MgCd2SeTe2 (11-20) surface [P3m1], thickness t = 4.5 Å by PET-OMat-S (machine-learned potential) => surface energy σ 0.20 J m-2
ZrHfSrBaO6 [C2/c] by DFT (r2SCAN) => computed energy gap 4.13 eV
orthorhombic tridymite (SiO2) [C222_1], (110) face, thickness t = 13.2 Å by SCAN => CBM depth below vacuum 4.82 eV; vs observed: SiO2 (amorphous): electron affinity = 0.9 eV (298 K)
orthorhombic SiS2, neutral missing silicon atom, simulation box of 36 atoms by r2SCAN+D3(BJ) => mean outward NN displacement Δr around the defect -0.437 Å, maximum host-atom displacement 0.928 Å